{"compound": "BaCu2P2", "space_group": "I4/mmm", "system": "wavelength: 800, thickness: 10", "method": "PBEsol", "smallest principal value of ħω_p [eV]": 3.87, "intermediate-to-maximum principal plasma frequency ratio": 1, "energy width ΔE of the transparent range above the lowest plasmon resonance [eV]": 0.00, "power reflection coefficient at 800 nm [%]": 60, "LSPR quality factor −ε′/ε″ (λ = 800 nm)": 1.35, "perceptual lightness L*": 60}
{"compound": "SrPo6Te2", "space_group": "P4/nmm", "system": "wavelength: 350, thickness: 10", "method": "PBEsol", "smallest principal value of ħω_p [eV]": 0.34, "intermediate-to-maximum principal plasma frequency ratio": 1, "power reflection coefficient at 350 nm [%]": 68, "LSPR quality factor −ε′/ε″ (λ = 350 nm)": 2.00, "perceptual lightness L*": 97, "redness (a*)": -2}
{"compound": "RbAgClF2", "space_group": "I4/mcm", "method": "r2SCAN+rVV10", "smallest principal value of ħω_p [eV]": 1.50}
{"compound": "CaInN", "space_group": "P4/nmm", "system": "wavelength: 633, thickness: 10", "method": "r2SCAN+rVV10", "smallest principal value of ħω_p [eV]": 1.32, "power reflection coefficient at 633 nm [%]": 42, "LSPR quality factor −ε′/ε″ (λ = 633 nm)": 0.00, "perceptual lightness L*": 67, "redness (a*)": -1, "b*": 8}
{"compound": "ScTc3C", "space_group": "Pm-3m", "system": "wavelength: 450, thickness: 10", "method": "PBEsol", "smallest principal value of ħω_p [eV]": 5.01, "power reflection coefficient at 450 nm [%]": 59, "LSPR quality factor −ε′/ε″ (λ = 450 nm)": 0.00, "perceptual lightness L*": 75, "redness (a*)": -2, "b*": -10}
{"compound": "Li3Sn2", "space_group": "I4/mmm", "system": "wavelength: 800, thickness: 10", "method": "PBEsol", "smallest principal value of ħω_p [eV]": 3.70, "intermediate-to-maximum principal plasma frequency ratio": 1, "power reflection coefficient at 800 nm [%]": 74, "LSPR quality factor −ε′/ε″ (λ = 800 nm)": 1.61, "perceptual lightness L*": 89, "redness (a*)": -1}
{"compound": "Hg4TaCl6", "space_group": "Pm", "system": "wavelength: 633, thickness: 10", "method": "r2SCAN+rVV10", "smallest principal value of ħω_p [eV]": 0.06, "intermediate-to-maximum principal plasma frequency ratio": 0.54, "energy width ΔE of the transparent range above the lowest plasmon resonance [eV]": 0.00, "power reflection coefficient at 633 nm [%]": 41, "LSPR quality factor −ε′/ε″ (λ = 633 nm)": 0.00, "perceptual lightness L*": 63}
{"compound": "Sc2TiN3", "space_group": "P-3m1", "method": "r2SCAN", "smallest principal value of ħω_p [eV]": 2.97, "solar absorptance of a flat surface [%]": 56, "LSPR quality factor −ε′/ε″ (λ = 633 nm)": 0.00, "power reflection coefficient at 633 nm [%]": 19, "visible light transmittance of a film 10 nm thick [%]": 67, "variation of reflectance R with polarisation at 633 nm [points]": 10}